According to GGA-PBEsol, YGaCO [R-3m] has a C13 of 96.62 GPa, a C33 of 252.7 GPa, a C44 of 88.57 GPa, a Hill-averaged Poisson ratio of 0.242, a v_L (polycrystal) of 7.064 km/s and a S-wave velocity of the polycrystalline material of 4.123 km/s.
According to HSE, Hf3Zr [P-6m2] has a C13 of 61.81 GPa, a C33 of 196.5 GPa, a C44 of 68.11 GPa, a Hill-averaged Poisson ratio of 0.245, a v_L (polycrystal) of 4.142 km/s and a S-wave velocity of the polycrystalline material of 2.409 km/s.
According to GGA-PBEsol, BaCu2Sn [R-3m] has a C13 of 20.51 GPa, a C33 of 73.60 GPa, a C44 of 14.77 GPa, a direction-averaged Drude plasma frequency of 4.291 eV, an intraband plasma energy for polarisation parallel to the basal plane of 4.894 eV and a direction-averaged ρλ of 19.11 10⁻¹⁶ Ω m².
At the GGA-PBEsol level, BeAg2GeS4 [I-4] shows a C13 of 63.75 GPa, a C33 of 88.46 GPa, a C44 of 26.74 GPa, a Hill-averaged Poisson ratio of 0.357, a v_L (polycrystal) of 4.840 km/s and a S-wave velocity of the polycrystalline material of 2.284 km/s.
At the r²SCAN level, SrAl2P2 [P6_3/mmc] shows a C13 of 33.82 GPa, a C33 of 139.7 GPa, a C44 of 46.24 GPa, a Hill-averaged Poisson ratio of 0.212, a v_L (polycrystal) of 6.758 km/s and a S-wave velocity of the polycrystalline material of 4.083 km/s.
According to GGA-PBEsol, TiSi2C3 [P3m1] has a C13 of 91.37 GPa, a C33 of 422.0 GPa, a C44 of 32.82 GPa, a Hill-averaged Poisson ratio of 0.321, a v_L (polycrystal) of 9.407 km/s and a S-wave velocity of the polycrystalline material of 4.828 km/s.
At the GGA-PBEsol level, Ti2AgAl3 [R-3m] shows a C13 of 67.47 GPa, a C33 of 258.0 GPa, a C44 of 82.93 GPa, a maximum site-projected spin moment of 0.254 μ_B, a Hill-averaged Poisson ratio of 0.218 and a v_L (polycrystal) of 6.906 km/s.
According to r²SCAN, Sc4AlN5 [I4/m] has a C13 of 121.0 GPa, a C33 of 400.0 GPa, a C44 of 184.8 GPa, a Hill-averaged Poisson ratio of 0.200, a v_L (polycrystal) of 10.17 km/s and a S-wave velocity of the polycrystalline material of 6.227 km/s.